Computed values

DFT-LDA run on monoclinic CuAlSeS in Cc finished: hole conductivity effective mass (directional harmonic mean) = 0.458 m₀